Computed values

Y₃PdIn₂Al₃ (P31m), neutral Pd on the Y site, 27-atom simulation cell, with respect to the elemental phases / DFT-r2SCAN / E_form 2.1 eV